Calculated properties

* Ga2CO (P-4m2): GGA-PBEsol elastic Debye temperature 556.7 K
* PbSnAu2Cu2O4 (C2): r²SCAN volume 16 Å³/atom
* ordered AlP0.25As0.5Sb0.25 (R3m): HSE06 computed smallest direct gap 1.380 eV
* In2CuAgAu2 (P-4m2): SevenNet-l3i5 (machine-learned potential) (remark: without LO-TO splitting) top optical phonon 136 cm-1